Calculated properties

crystal  symmetry  theory  remark  magnetic moment [μB per atom]
Rb3Cr7O12  C2/m  DFT-r2SCAN  the magnetic order is undecided  0.41
TiWO4  Cmmm  r2SCAN+U  -  0.00